DFT results

At the r²SCAN with semicore states level, the 24 Zn atoms in low-density amorphous structure of InGaZnO4 at 5.53 grams per cubic centimetre (defect-free, melt-quenched sample 6) (remark: such values missed their lab check; a learned potential made the glass) shows a mean size of the quadrupole coupling C_Q of ⁶⁷Zn (over all) of 23.5 MHz, a mean size of the quadrupole coupling C_Q of ⁶⁷Zn (over the 20 bonded to 4 O) of 24.7 MHz and a mean size of the quadrupole coupling C_Q of ⁶⁷Zn (over the 4 bonded to 5 O) of 17.6 MHz.

According to r²SCAN with semicore states, the 36 Zn atoms in amorphous In-Ga-Zn oxide (In:Ga:Zn = 1:1:2) (defect-free, quenched sample 6) (remark: such values missed their lab check; a learned potential made the glass) has a mean size of the quadrupole coupling C_Q of ⁶⁷Zn (over all) of 22.3 MHz, a mean size of the quadrupole coupling C_Q of ⁶⁷Zn (over the 29 bonded to 4 O) of 22.8 MHz and a mean size of the quadrupole coupling C_Q of ⁶⁷Zn (over the 7 bonded to 5 O) of 20.1 MHz.